According to r2SCAN+rVV10, the reaction GeH4(g) + H* → GeH3* + H2(g) (exchange with a surface group; the molecule's H atom bonds to the surface group's H atom, and the rest of the molecule stays on the surface) at a surface N atom on H-covered InN(0001̄) surface (0.75 ML H coverage, 1.30 nm² surface cell) has a zero-point correction to the adsorption energy before reaction of 0.03 eV and a zero-point correction to the reaction energy (from the separated reactants to the separated products) of -0.19 eV.
At the r2SCAN with a full core hole level, an O atom (neighbours In at 2.06 Å (which has 6 O), In at 2.07 Å (6 O), In at 2.20 Å (6 O)) in In-Zn-O in the amorphous phase (In:Zn at. ratio 5:1) (quenched sample no. 3, free of defects, convolved with a 1 eV broadening function, energies calibrated on the observed peak of ZnO) (remark: not checked against measurements; a learned potential made the glass) shows a peak cross-section of the O K-edge absorption (1st of 2 peaks) of 1.01 Mb and a peak cross-section of the O K-edge absorption (2nd of 2 peaks) of 0.76 Mb.
According to HSE06 on r2SCAN geometries, an O atom (bonded to 2 In and 1 Zn; to 3 In and 1 Zn without the defect; 3.02 Å from the defect) at interstitial H (charge +1; as a hydroxyl; nearest metals Zn at 2.2 Å, In at 2.5 Å, Zn at 2.5 Å, In at 2.5 Å and In at 2.6 Å) in a-In–Ga–Zn–O with cation ratio In:Ga:Zn = 5:1:6 (remark: such values missed their lab check; a learned potential made the glass) has a quadrupole coupling C_Q of ¹⁷O of 3.31 MHz.
According to rev-vdW-DF2, CH3 adsorbed on Ir(111) precovered with 7.8 CO per nm² (1.03 nm² cell) (remark: this method missed its lab check on clean surfaces; the layer rearranges into a higher form than its reference, and a lower one may exist) has an adsorption energy (negative if bound) of -1.79 eV and a change in adsorption energy from the clean surface (positive if weaker) of 0.43 eV.
At the hybrid DFT (HSE06) level, an O vacancy with added NH near the interface of amorphous SiO2 on β-Ga2O3(-201) (1.0 Å into the β-Ga2O3 from interface 1) (remark: one site in one model; the passivant doesn't stay bonded at the defect) shows a net spin moment (charge state 0) of 0.00 μB.
According to harmonic transition-state theory on rev-vdW-DF2, the reaction Rh(cod)(Cp)* → Rh(cyclo[CH2CH2CHCHCH2CHCHCH])(Cp)* + H* on Rh(111) precovered with 7.6 O per nm² (1.57 nm² cell, cod: 1,5-cyclooctadiene) (remark: this method missed its lab check on clean surfaces' barriers; the layer rearranges into a higher form than its reference, and a lower one may exist; the layer has a lower arrangement that the search missed; the search may have missed a lower arrangement of the layer; may be too fast, as any rise to the separated fragments isn't counted) has a log10 of the forward rate constant in s⁻¹ (200 °C) of 5.8, a log10 of the forward rate constant in s⁻¹ (300 °C) of 7.2 and a log10 of the forward rate constant in s⁻¹ (400 °C) of 8.2.
According to r2SCAN+rVV10 on rescaled r2SCAN geometries, Sᵢ in hexagonal titanium (P6₃/mmc) (p(H₂S) = p(H₂) = 1 bar, assuming no compound formation) (remark: not checked against measurements; beyond the dilute limit, so only a formal value) has a log10 of the solubility in S atoms per host atom (100 °C) of 24.7, a log10 of the solubility in S atoms per host atom (400 °C) of 12.4 and a log10 of the solubility in S atoms per host atom (800 °C) of 6.8.
According to DFT (r2SCAN), an O atom (bonded to 3 Ga; 2.47 Å from the defect) at interstitial H (charge +1; as a hydroxyl; nearest metals Ga at 2.5 Å, Ga at 2.5 Å, Ga at 2.7 Å, Ga at 2.9 Å and Ga at 3.1 Å) in am-Ga₂O₃ (remark: not checked against measurements; a learned potential made the glass; without the cell's charged background, about 0.2 eV higher per unit of positive charge; with the core hole its sign may differ) has an initial-state O 1s binding-energy shift (relative to its element's mean in the defect-free film) of -0.10 eV and an initial-state O 1s binding-energy shift (relative to the same atom without the defect) of 0.37 eV.
According to DFT (r2SCAN), an In atom (with a share of the trapped electrons; neighbours O at 2.17, 2.21, 2.24, 2.32 and 2.33 Å; nearest metal Ga at 2.66 Å; 1.94 Å from the defect) at an O vacancy holding one H (charge -1; as H on metal; the missing O was bonded to 1 In and 2 Ga; nearest metals Ga at 1.7 Å, In at 1.9 Å, Ga at 2.1 Å, Ga at 3.1 Å and Ga at 3.6 Å) in In-Ga-O in the amorphous phase (In:Ga at. ratio 1:5) (remark: a learned potential made the glass; metals trap two of the electrons, and in HSE06 such forms are almost never as stable as charge +1) has a gain of s electrons in the atom's sphere (relative to the same atom without the defect) of 0.07.
At the hybrid DFT (HSE06) level, As on Se's site in MgZn7Se8 (F-43m) (an ordered alloy, on the 16e site with 4 Zn neighbours at a mean 2.47 Å) (remark: the host's gap may be too narrow; not checked against measurements) shows a transition level above valence band (+1/0) of 0.36 eV, a transition level below conduction band (+1/0) of 2.14 eV, a transition level above valence band (0/-1) of 0.67 eV and a transition level below conduction band (0/-1) of 1.83 eV.
According to hybrid DFT (HSE06), defect complex of an oxygen vacancy and an added hydrogen atom near the a-HfO₂/a-SiO₂ heterointerface (model 2) (in the amorphous HfO₂, 1.0 Å away from interface 1) (remark: one site in one model; shallow levels aren't counted; the passivant doesn't stay bonded at the defect; a nearby site is lower; a lower state of another sort isn't counted; its depth differs with its charge) has a stable charge with the Fermi level at the VBM of amorphous HfO2 of 3 e and a stable charge with the Fermi level at the CBM of amorphous HfO2 of 1 e.
At the HSE06//r2SCAN+rVV10 level, H-capped 4H-SiC(0001̄) with 12.2 H per nm² swapped for Br (one H on every top C before exchange) (0.98 nm² surface cell) (remark: a rebuilt layer, which a real surface needn't reach; on the hexagonally stacked one of this polytype's two terraces; r2SCAN+rVV10 missed its lab check on level shifts) shows a highest occupied level of the slab's upper half (relative to vacuum) of -4.47 eV and a lowest unoccupied level of the slab's upper half (relative to vacuum) of -3.35 eV.
At the r2SCAN molecular dynamics level, the recoil ejection of Si(CH3) from the surface of a-SiO₂ surface with 4.1 Si-CH₃ moieties per nm² (T = 0 K, supercell area 1.45 nm², outward normal recoil of the whole Si(CH₃) species, with its Si atom 2.25 Å deeper than the topmost atom and 3 Si–O bonds to the surface) (remark: not checked against measurements; a learned potential made the glass) shows an outward kinetic energy left to the SiO once it has escaped (estimated after a recoil of 30.63 eV) of 0.24 eV, an outward kinetic energy left to the SiO once it has escaped (estimated after a recoil of 32.31 eV) of 0.68 eV and an outward kinetic energy left to the Si once it has escaped (estimated after a recoil of 34.09 eV) of 0.95 eV.
According to HISS, O_i near the a-HfO₂/a-Al₂O₃ interface (in a-Al₂O₃, 1.9 Å from interface 1, bonded to 1 Al + 2 Hf for q = +2 and 2 Al + 1 Hf for q = -2) (remark: one site in one model; shallow levels aren't counted; the defect moves or rebonds away from this site; its depth differs with its charge) has a stable charge with the Fermi level at the VBM of amorphous HfO2 of 2 e and a stable charge with the Fermi level at the CBM of amorphous HfO2 of -2 e.
According to HSE06 on r2SCAN geometries, Zn_i at the Ga core of the Lomer edge dislocation in cubic gallium phosphide (F4̄3m) (Burgers vector 1/2⟨110⟩, line along ⟨110⟩, glide plane (001), core structure: 5/7 ring, one defect per 15.4 Å of line) (remark: the same calculation in r2SCAN missed its lab check in Si; may be much too strong, as the cell's other dislocations add to the shear; the crystal between the cell's cores is strongly sheared) has a binding energy to the dislocation (positive if they attract, Fermi level at mid-gap, charge 0 at the core and +2 in the bulk) of 1.88 eV, a binding energy to the dislocation (positive if they attract, charge +2) of 1.77 eV and a binding energy to the dislocation (positive if they attract, charge 0) of 2.17 eV.
According to DD-PBE0 on HSE06 geometries, the Hf_Al–Zr_Al pair in wurtzite aluminum nitride (P6₃mc) (charge +1, spin 1/2, about C1 symmetry, nucleus: N with 2 Al at 1.85 to 1.87 Å, 1 Hf at 2.04 Å and 1 Zr at 2.08 Å, 2.08 Å from the atom with the most spin) has an isotropic ¹⁴N hyperfine coupling a of -0.42 MHz, an axial ¹⁴N hyperfine coupling b (A∥ = a + 2b) of 2.53 MHz, a quadrupole coupling eQVzz/h of ¹⁴N of 0.90 MHz and a net spin on the atom (in its Voronoi cell) of 0.068 electrons.
According to DFT (r2SCAN), F on S's site next to interstitial H in 2H-MoS2 (P63/mmc) (2H polytype, at the measured lattice, charge -1, Cs symmetry, atom: the defect's F, with 1 H and 1 Mo as neighbours) has an on-site force constant (stiffest axis, with all other atoms held) of 10.6 eV/Å², an on-site force constant (middle axis, with all other atoms held) of 5.33 eV/Å² and an on-site force constant (softest axis, with all other atoms held) of 2.31 eV/Å².
At the HSE06-D3(BJ)//r2SCAN+rVV10 level, the etch step (*NH)2(*O)SiF + H2O(g) → (*NH)2SiF(OH) + *OH (H2O breaking the Si-O back bond) on amorphous Si₂N₂O surface bearing 1.7 NH₂ groups, 3.4 OH groups and 3.4 NH groups per square nanometer (Si–F = 1.59 Å, Si–O = 1.64 Å and Si–N = 1.69/1.71 Å at the reacting Si before scission of its 1.64 Å bond, 1.18 nm² supercell) (remark: not checked against measurements; its edge-sharing tetrahedra may be unusually reactive; one patch of a glass that a learned potential made; one site of one small amorphous model; the surface is metastable, as it has a lower form) shows a reaction energy (from the separated reactants to the product) of -0.50 eV.
At the DFT (r2SCAN) level, Tc on Ge's site in diamond-cubic Ge (Fd-3m) (net spin 1 μB at charge 0 and 0 μB at charge -1) (remark: one charge would lose its carrier to a band; this method missed its lab check) shows a transition level above valence band (0/-1) of -0.07 eV and a transition level below conduction band (0/-1) of 0.52 eV.
At the rev-vdW-DF2 level, RuH(PF₃)₄* dissociation into RuH(PF₃)₃* and PF₃* on the Al/Ru-terminated RuAl(110) surface (remark: this method puts whole depositions too far uphill) shows a reaction energy (each species adsorbed separately) of -0.99 eV.
At the DFT (r2SCAN) level, the Mo_W–Hᵢ pair in 2H-tungsten diselenide (P6₃/mmc) (2H polytype, at the measured lattice, charge +1, Cs symmetry, atom: the defect's H, with 3 W as neighbours) shows an on-site force constant (stiffest axis, with all other atoms held) of 6.76 eV/Å², an on-site force constant (middle axis, with all other atoms held) of 6.70 eV/Å², an on-site force constant (softest axis, with all other atoms held) of 2.31 eV/Å² and a harmonic zero-point energy with H less that with D of 63 meV.
According to DFT (PBEsol), an individual Cu adatom on Al(111) at +1.5% (tensile) in-plane biaxial strain (remark: not checked against measurements) has a hopping diffusion barrier in the easiest direction of 0.034 eV and a barrier for exchange with a surface atom of 0.397 eV.
According to r2SCAN+rVV10, a metal-ferroelectric-metal stack of (001)-oriented Pca2_1 Hf₀.₅Zr₀.₅O₂ and Si-terminated CoSi₂(001) at zero bias (8 cation planes thick, ordered alloy, fluorite-type CoSi2 strained to fit the film, abrupt single-domain model, polarization counted from cubic fluorite, with 1/2 H added for each outermost cation at its top interface, polarized away from the top interface, at the interface that the polarization points toward) (remark: not checked against measurements; the electrode is strained by up to 5.1%) has a distance from the film's outermost cations to the electrode's first plane of 2.31 Å, a buckling of the electrode's first plane of 0.07 Å, a Bader charge of the nearer half of the electrode of 1.63 e/nm², a mean Bader charge of the film's outermost O of -1.49 e and a greatest height of the film's O beyond its outermost cations of 0.61 Å.
At the hybrid DFT (HSE06) level, the Sc_Mg–Sc_Mg pair in periclase (magnesium oxide) (charge 0, spin 1, about D2h symmetry, nucleus: O with 5 Mg at 2.07 to 2.12 Å and 1 Sc at 2.25 Å, 2.25 Å from the atom with the most spin, mean of 4 alike) shows an isotropic ¹⁷O hyperfine coupling a of 0.20 MHz, an axial ¹⁷O hyperfine coupling b (A∥ = a + 2b) of -0.55 MHz, a net spin on the atom (in its Voronoi cell) of 0.018 electrons and a net p spin on the atom (in its PAW sphere) of 0.004 electrons.